DFT results

Na2CuCaYS4 in P-42m by B3LYP (remark: doubtful: it includes the strain energy of another functional's geometry) → energy of mixing from Na3CaYS4 and Cu3CaYS4 in the P-43m structure -10.14 meV/atom